First-principles data

Compound  Case  Theory  Remark  out-of-plane IR intensity per cell [km/mol]
α-cristobalite SiO₂(101) surface with 4.9 single silanol groups per nm²  band of the O-H stretch of OH bonded to Si (one mode per cell) at the reacting site before the step O-SiMe3* + HfCl4 → O-HfCl3* + SiMe3Cl (earlier: SiMe3(NMe2) binds at O-H and loses NMe2 as HNMe2), 1.6 nm² surface cell  r²SCAN+rVV10  not checked against measurements  31